crystal & space group & system & method & remark & specific surface energy [J/m^2] \\
\hline
MnFe2F8 & I-42m & (101) surface, 4.3 Å film & CHGNet 0.3.0 (machine-learned potential) & not the ground state & 0.38 \\
Pb5CdS6 & P-3m1 & (10-10) surface, 7.1 Å film & DFT-PBEsol & - & 0.45 \\
(100) La$_2$ScTe$_2$S$_2$ surface & I4/mmm & 11.9 Å film & MS-PBEl & doubtful: it includes the strain energy of another functional's geometry & 0.37 \\
barium palladium sulfide (BaPdS$_2$) & Cmcm & (110) surface plane, 17.0 Å film & DFT (LDA) & doubtful: it includes the strain energy of another functional's geometry & 0.45 \\
Au2CuSn4 & C2/m & (001) surface, 11.7 Å film & hybrid DFT (HSE06) & doubtful: it includes the strain energy of another functional's geometry & 0.55 \\
MgPd8 & I4/mmm & (100) surface, 8.3 Å film & DFT-PBEsol & - & 2.02 \\
(010) intermetallic Sr$_2$CaAu surface & Pnma & 20.6 Å film & DFT-PBEsol & - & 0.47 \\
BaVSn2F8 & P-1 & (010) surface, 11.0 Å film & DFT-PBEsol & - & 0.11 \\
Zr2AuAl2 & P4/mbm & (100) surface, 16.4 Å film & DFT (r2SCAN) & - & 1.90 \\
(100) intermetallic BaIn$_2$Ga$_2$ surface & I4/mmm & 4.7 Å film & MACE-MPA-0 (machine-learned potential) & - & 0.50 \\
Co4PtAl5 & P4/mmm & (110) surface, 4.0 Å film & DFT (r2SCAN) & doubtful & 1.99 \\
(001) Sc$_5$CN$_4$ surface & I4/m & 9.0 Å film & DFT (r2SCAN) & - & 1.40 \\